First-principles data

When the etch step (*O)Si(CH3)3 + HF(g) + HF(g) → *OH + HF(g) + SiF(CH3)3(g) (HF breaking the last Si-O back bond, with a second HF as the proton's relay) on α-cristobalite SiO2(101) with 2.4 OSiMe3 and 2.4 OH per nm² (1.63 nm² cell) is calculated with RPBE//r²SCAN+rVV10 (remark: not checked against measurements), the joint adsorption energy of both molecules prior to reaction, with negative values for bound states is -0.38 eV, the overall reaction energy, separated reactants to separated products is -1.60 eV, the energy of the adsorbed product state with respect to the separated reactants is -1.55 eV and the combined desorption energy of the two gas-phase products is -0.05 eV.
We ran r²SCAN+rVV10 on the etch step (*Si)SiF3 + HF(g) + H2O(g) → *SiH + H2O(g) + SiF4(g) (HF breaking the last Si-Si back bond, with H2O as the proton's relay) on H-terminated Si(111) (one H per surface Si atom) (1.15 nm² slab model) (remark: not checked against measurements) and found that its simultaneous adsorption energy of both reactant molecules (below zero when bound) is -0.82 eV, its overall reaction energy (isolated reactants to isolated products) is -1.23 eV, its energy change on forming the adsorbed products from the separated reactants is -1.57 eV and its E_des (both gaseous products together) is 0.34 eV.
We ran rev-vdW-DF2//r²SCAN+rVV10 on the etch step *TiF2 + *O + HF(g) + H2O(g) → *TiF2-F + *O-H + H2O(g) (HF splitting its H-F bond over TiF2 and O, with H2O as the proton's relay) on fluorinated anatase TiO2(101), with 5.2 terminal F and 5.2 bridging F per nm² (1.16 nm² cell) (remark: not checked against measurements) and found that its joint adsorption energy of both molecules prior to reaction, with negative values for bound states is -0.75 eV and its overall reaction energy, separated reactants to separated products is 0.64 eV.
We ran ωB97M-V//r²SCAN+rVV10 on the etch step *Ga + *OH + HF(g) + H2O(g) → *Ga-F + H2O(g) + H2O(g) (HF turning OH into H2O, with H2O as the proton's relay) on GaN(0001) with 75% of the surface Ga atoms terminated by OH and 25% by H₂O (A = 1.05 nm² per surface cell) (remark: not checked against measurements; other bonds change too; the polar slab has an unscreened field; the surface is metastable, as it has a lower form) and found that its joint adsorption energy of both molecules prior to reaction, with negative values for bound states is -1.22 eV.
We ran rev-vdW-DF2//r²SCAN+rVV10 on the etch step *ZrF5 + *O + HF(g) + H2O(g) → *ZrF5-F + *O-H + H2O(g) (HF splitting its H-F bond over ZrF5 and O, with H2O as the proton's relay) on F-terminated m-ZrO₂(1̄11) (18.0 F nm⁻²) (A = 1.33 nm² per surface cell) (remark: not checked against measurements; the surface is metastable, as it has a lower form) and found that its joint adsorption energy of both molecules prior to reaction, with negative values for bound states is -1.55 eV.
We ran RPBE//r²SCAN+rVV10 on the etch step (*Ge)3GeH + H2O(g) + H2O(g) → (*Ge)3Ge(OH) + H2(g) + H2O(g) (H2O replacing H, with a second H2O as the proton's relay) on H-terminated Ge(111) (one H per surface Ge atom) (1.25 nm² slab model) (remark: not checked against measurements) and found that its simultaneous adsorption energy of both reactant molecules (below zero when bound) is 0.03 eV, its overall reaction energy (isolated reactants to isolated products) is 0.10 eV, its energy change on forming the adsorbed products from the separated reactants is 0.02 eV and its E_des (both gaseous products together) is 0.08 eV.
When the etch step (*N)3Si(NH2) + HF(g) + H2O(g) → (*N)2SiF(NH2) + *NH + H2O(g) (HF breaking the Si-N back bond, with H2O as the proton's relay) on amorphous Si3N4 with 4.3 NH2 and 4.3 NH per nm² (at the Si that starts bonded to N at 1.72, N at 1.75, N at 1.77 and N at 1.77 Å, whose 1.77 Å bond breaks, 1.16 nm² cell) is calculated with HSE06-D3(BJ)//r²SCAN+rVV10 with a CCSD(T) cluster correction (remark: not checked against measurements; one patch of a glass that a learned potential made; one site of one small amorphous model; the surface is metastable, as it has a lower form), the simultaneous adsorption energy of both reactant molecules (below zero when bound) is -1.15 eV.
When the etch step *HfF4 + *O + HF(g) + H2O(g) → *HfF4-F + *O-H + H2O(g) (HF splitting its H-F bond over HfF4 and O, with H2O as the proton's relay) on a-HfO₂ with 6.7 F/nm² (initial bond lengths at one Hf site: Hf–O 1.96, 2.03, 2.03 Å, Hf–F 2.16, 2.18, 2.25, 2.43 Å, cell area 1.19 nm²) is calculated with RPBE//r²SCAN+rVV10 (remark: not checked against measurements; one patch of a glass that a learned potential made; one site of one small amorphous model; the surface is metastable, as it has a lower form), the joint adsorption energy of both molecules prior to reaction, with negative values for bound states is -0.63 eV.
When the etch step (*Ge)(*GeH)(*Si)Si(OH) + HF(g) + H2O(g) → (*Ge)(*GeH)(*Si)SiF + H2O(g) + H2O(g) (HF replacing OH, with H2O as the proton's relay) on Si0.5Ge0.5(100), with OH on each dimer's Si and H on its Ge, on alternate sides of the row (at the Si that starts bonded to O at 1.66, Si at 2.36, Ge at 2.40 and Ge at 2.47 Å, whose 1.66 Å bond breaks, 1.22 nm² cell) is calculated with rev-vdW-DF2//r²SCAN+rVV10 (remark: not checked against measurements; one random arrangement of the alloy), the simultaneous adsorption energy of both reactant molecules (below zero when bound) is -1.25 eV, the overall reaction energy (isolated reactants to isolated products) is -0.38 eV, the energy change on forming the adsorbed products from the separated reactants is -1.12 eV and the E_des (both gaseous products together) is 0.73 eV.
When the etch step *Ga + *OH + HF(g) + H2O(g) → *Ga-F + H2O(g) + H2O(g) (HF turning OH into H2O, with H2O as the proton's relay, with its F going to Ga) on amorphous InGaZnO₄ with a surface OH concentration of 6.9 × 10¹⁴ cm⁻² (A = 1.16 nm² per surface cell) is calculated with r²SCAN+rVV10 (remark: not checked against measurements; one patch of a glass that a learned potential made; the surface is metastable, as it has a lower form), the joint adsorption energy of both molecules prior to reaction, with negative values for bound states is -1.73 eV, the overall reaction energy, separated reactants to separated products is -0.34 eV, the ΔE_rxn (separated reactants → separated products, most favourable site found) is -0.39 eV, the energy of the adsorbed product state with respect to the separated reactants is -1.86 eV and the combined desorption energy of the two gas-phase products is 1.52 eV.